PdAl2 (#225), (110) surface plane, 18.7 Å thick film by PET-OMat-S (machine-learned potential) → E_surf 1.13 J/m²
LaYBi (#139), (100) surface plane, 8.9 Å thick film by r²SCAN+SOC (remark: doubtful: it includes the strain energy of another functional's geometry) → E_surf 0.87 J/m²
CaZrIr2 (#123), (110) surface plane, 4.5 Å thick film by LDA (remark: doubtful: it includes the strain energy of another functional's geometry) → E_surf 1.81 J/m²
ScZnSn (Pnma), (010) surface, 8.6 Å film by r²SCAN → E_surf 1.09 J/m²
Au4ZnGe (Fddd), (010) surface, 11.3 Å film by HSE06 (remark: doubtful: it includes the strain energy of another functional's geometry) → E_surf 0.81 J/m²
Hf2Mo3Si4 (#14), (100) surface plane, 12.5 Å thick film by PET-OMat-S (machine-learned potential) → E_surf 1.90 J/m²
CoPTe (#198), (001) surface plane, 11.5 Å thick film by GGA-PBEsol → E_surf 1.04 J/m²
CaLa4Zn5 (#123), (110) surface plane, 5.2 Å thick film by vdW-DF2 (remark: doubtful: it includes the strain energy of another functional's geometry) → E_surf 0.71 J/m²
IrRhZnSn (F-43m), (110) surface, 6.6 Å film by HSEsol (remark: doubtful: it includes the strain energy of another functional's geometry) → E_surf 1.62 J/m²
ZnHfN2 (#166), (11-20) surface plane, 8.3 Å thick film by r²SCAN → E_surf 1.48 J/m²
YNi4ZnSn2 (#166), (11-20) surface plane, 10.5 Å thick film by r²SCAN+rVV10 → E_surf 1.60 J/m²
Ti3RuPd4 (#123), (110) surface plane, 11.2 Å thick film by r²SCAN → E_surf 1.85 J/m²
hexagonal TiB2, (10-11) surface plane, 12.1 Å thick film by LDA (remark: doubtful: it includes the strain energy of another functional's geometry) → E_surf 3.70 J/m²
Li6UO6 (#166), (10-11) surface plane, 5.2 Å thick film by rVV10+SOC (remark: doubtful: it includes the strain energy of another functional's geometry) → E_surf 0.60 J/m²
BaPtPdAl2 (#67), (110) surface plane, 6.7 Å thick film by HSE06 (remark: doubtful: it includes the strain energy of another functional's geometry) → E_surf 0.82 J/m²
CoAu2CuSn4 (#156), (11-20) surface plane, 4.1 Å thick film by r²SCAN → E_surf 0.82 J/m²
Pb2CdSeTe2 (C2/m), (110) surface, 4.2 Å film by WC (remark: doubtful: it includes the strain energy of another functional's geometry) → E_surf 0.34 J/m²
Y2Sc2AlN5 (#12), (110) surface plane, 12.1 Å thick film by LDA (remark: doubtful: it includes the strain energy of another functional's geometry) → E_surf 2.26 J/m²
La5GaSe4 (#87), (100) surface plane, 4.8 Å thick film by GGA-PBEsol → E_surf 0.92 J/m²
AgNbSe3 (#63), (100) surface plane, 5.2 Å thick film by PET-OMAD-S (machine-learned potential) → E_surf 0.95 J/m²
Sc2Cu2Sn (P4/mbm), (101) surface, 4.7 Å film by HSE12s (remark: doubtful: it includes the strain energy of another functional's geometry) → E_surf 1.46 J/m²
Ru3RhAl4 (I4/mmm), (100) surface, 4.2 Å film by r²SCAN+D3(BJ) → E_surf 2.93 J/m²
TiNb4C4 (I4/m), (001) surface, 8.9 Å film by r²SCAN+SOC → E_surf 1.84 J/m²
CaRh2GaSi (#107), (100) surface plane, 6.2 Å thick film by SevenNet-l3i5 (machine-learned potential) → E_surf 1.30 J/m²
BaAg2Sn2 (#139), (100) surface plane, 7.2 Å thick film by GGA-PBEsol → E_surf 0.81 J/m²
wolframite-type InVO4, (001) surface plane, 9.8 Å thick film by N12 (remark: doubtful: it includes the strain energy of another functional's geometry) → E_surf 0.80 J/m²
HfTi5Ga6 (#71), (001) surface plane, 17.9 Å thick film by SevenNet-0 (machine-learned potential) → E_surf 1.60 J/m²
PdCu4 (C2/m), (010) surface, 3.7 Å film by LDA (remark: doubtful: it includes the strain energy of another functional's geometry) → E_surf 1.99 J/m²
Ca2PdH4 (I4/mmm), (100) surface, 7.0 Å film by vdW-DF-cx (remark: doubtful: it includes the strain energy of another functional's geometry) → E_surf 1.08 J/m²
K3InBr4 (#139), (100) surface plane, 13.1 Å thick film by LDA (remark: doubtful: it includes the strain energy of another functional's geometry) → E_surf 0.16 J/m²
CsRbZn2P2 (#164), (11-20) surface plane, 10.2 Å thick film by LDA (remark: doubtful: it includes the strain energy of another functional's geometry) → E_surf 0.49 J/m²
HfRuSi (#62), (010) surface plane, 6.1 Å thick film by PET-OMAD-S (machine-learned potential) → E_surf 2.56 J/m²